First-principles data

Formula & Space group & Functional & Remark & E_f [eV per atom] \\
\hline
AlSiGeNbO8 & I-4m2 & SevenNet-l3i5 (machine-learned potential) & - & -2.3 \\
VNbLu2O8 & No. 82 & DFT (PBE) & doubtful: it includes the strain energy of another functional's geometry & -3.0 \\